crystal; symmetry; system; method; remark; magnetic moment [μB per atom]
CrHfF6; Fm-3m; -; PBE; -; 0.50
CoAl; Pmm2; -0.75% [001] uniaxial strain; PBE; -; 0.40
K2La2Mn3O10; I4/mmm; -; r2SCAN; -; 0.53
Li4CuCoO4; P2/m; biaxially strained by +1% in the (001) plane; RPBE; -; 0.12
Sr2VAl3O8; P21; -; r2SCAN; -; 0.14
DyPtBi; F-43m; -; PBEsol; -; 1.62
MnSe; P63/mmc; -; PBEsol; -; 0.00
Mg3FeSi2O8; Pmc21; +2% biaxial strain in the (001) plane; PBEsol0; -; 0.29
CoSe; Cmcm; -; PBE; -; 0.00
FePt2Ni; P4/mmm; -; PBEsol; -; 1.20
NaCl-type NdO; -; -; PBE; -; 1.82
CoAg2Al; R-3m; -; LDA; -; 0.41
KFe2As2; I4/mmm; -; PBEsol; -; 0.33
cubic SrVO3; Pm-3m; biaxially strained by -1.5% in the (110) plane; LDA; doubtful; 0.04
BaSrCr2O6; Fm-3m; +3% biaxial strain in the (001) plane; PBEsol; -; 0.00
MnMoN2; P-6m2; under 12 GPa; LDA; -; 0.00
CoRh; P-6m2; -; r2SCAN; -; 1.38
Ti3Ag5; P4/mmm; in the Ti3Pd5 lattice; r²SCAN+rVV10; -; 0.32
MnFeCo4Ni2; P3m1; biaxially strained by -2% in the (0001) plane; WC; -; 1.05
yavapaiite-type BaMoP2O8; -; uniaxial [001] strain of +2%, laterally clamped; LDA; -; 0.17
GeFe2O4; Fd-3m; under 3 GPa; PBE; -; 1.14
Mn3InC; Pm-3m; in the Ti3InC lattice; MS2; -; 2.02
TiV3O8; P2/m; -2.25% (001) biaxial strain, out-of-plane dimension fixed; revPBE; -; 0.25
CrFe3Si4; R3; -; r2SCAN; -; 0.69
MgCo3Al8O16; P-4m2; -; PBE+U; -; 0.11
AgCrO2; R3m; -; PBEsol; not the ground state; 0.74
VPtAuSi3; Pmc21; -; PBE; -; 0.00
Co3Fe; Pm-3m; -; PBE; -; 1.80
Co3Pd; C2/m; +1.5% (001) biaxial strain, out-of-plane dimension fixed; optB88-vdW; -; 1.35
SnReSe4; P2/m; -; LDA; -; 0.00
CuFeI4; Cm; -; LDA; -; 0.64
V3Fe2PbO8; Ama2; -; PBE+U; -; 0.07